Computed values

formula	symmetry	observed	functional	energy of formation [eV per atom]
orthorhombic Cu$_2$Mg$_3$Sb$_3$	Imm2	-	r2SCAN	-0.34
rhombohedral Mg$_2$NaKCl$_6$	R3	-	r2SCAN+rVV10	-2.21
LaPt	Cmcm	formation enthalpy -199 kJ/mol (298 K, high temperature calorimetry)	r2SCAN	-1.28
cubic IrLaSr	F$\bar{4}$3m	-	PBE	-0.35